Calculated properties

[PET-OMat-S (machine-learned potential)] WCoSi [Pnma]: formation energy from the elements = -0.41 eV per atom
[GGA-PBEsol] Sn3PbS2Se2, free-standing 2D crystal (remark: doubtful): ionization potential (IP) = 4.17 eV
[GGA-PBEsol] Co4NiGe [P-6m2], at p = 2.5 GPa: magnetic moment per atom = 0.86 μB/atom
[PET-OMAD-S+D3(BJ) (machine-learned potential)] Mg2CdZnS4 [P3m1] (remark: without LO-TO splitting): ω_max(Γ) = 385 1/cm
[GGA-PBEsol] PtZrSSe3, free-standing 2D crystal, biaxial in-plane strain ε = -1.5%: average nearest-neighbor distance = 2.499 Å, z_max − z_min of the atomic positions = 3.363 Å, d_min(Zr–first shell) = 2.484 Å, distance from zirconium to the furthest atom in its first coordination sphere = 2.756 Å
[GGA-PBE] GeSiN2O [Cc] (remark: doubtful: it includes the strain energy of another functional's geometry): formation energy from the elements = -0.99 eV per atom
[HSE06@PBE] GeSiS4 [I-4], ε_biax = +2% in the (001) plane, all other strains zero: theoretical direct band gap = 3.723 eV
[PET-MAD-S 1.6 (machine-learned potential)] PbMgSeTe [R3m]: C44 = 26.00 GPa, νH = 0.280, polycrystalline longitudinal elastic wave velocity vl = 3.440 km/s, isotropic aggregate VS = 1.901 km/s, elastic Debye temperature θD = 208.3 K
[DFT-LDA] In5Ga3S8 [P3m1]: directional harmonic mean hole mass ⟨1/mh*⟩⁻¹ = 0.274 mₑ
[PBE+D3(BJ)] H2Sb2ZrO6 [P-3m1]: theoretical direct band gap = 3.251 eV
[GGA-PBE] HfTiRu2O8 [P2/m]: density of states N(E) averaged over approximately EF ± 0.4 eV = 0.665 states/eV per atom
[GGA-PBEsol] Pb2SbPO6 [Pmm2]: directional harmonic mean hole mass ⟨1/mh*⟩⁻¹ = 1.448 mₑ